DFT results

AlInScN3 (space group P3m1); optB88-vdW; calculated energy band gap 1.68 eV
GaAl2In3Se6, 2D sheet; DFT-PBE; calculated energy band gap 1.65 eV
silicon diselenide (space group Ibam), (100) in-plane biaxial strain of +1.5%; DFT-PBE; calculated energy band gap 1.49 eV [measured: unstrained SiSe2 (phase not stated): band gap = 2.4 eV]
AgAuBr2 (space group P3m1); PBE0@PBE; calculated energy band gap 1.78 eV
ZrSi2O6 (space group C222); GLLB-SC; calculated energy band gap 8.96 eV
ZrPCl (space group P3m1), (0001) in-plane biaxial strain of -1.2%; DFT (LDA); calculated energy band gap 1.48 eV
TiCu (space group Cmcm), with the lattice vectors of CuZr; DFT-PBE; calculated energy band gap 0.00 eV
cesium strontium chloride (space group Cmcm), under biaxial strain of +1.5% in the (100) plane, other dimensions fixed; HSE06@PBE; calculated energy band gap 6.69 eV
WSnO5 (space group Cc); DFT-PBEsol; calculated energy band gap 1.53 eV
In2AgRbBr8 (space group P-1), external pressure of 1 GPa; DFT-PBE; calculated energy band gap 0.87 eV
Sr3Ti2PbO9 (space group P4/mmm); DFT-PBEsol (remark: doubtful: the pseudopotential, basis or grid may have caused an error); calculated energy band gap 1.04 eV
Cd2MgS3 (space group P3m1), +3.6% biaxial strain in the (0001) plane, other dimensions held; DFT-PBEsol; calculated energy band gap 1.31 eV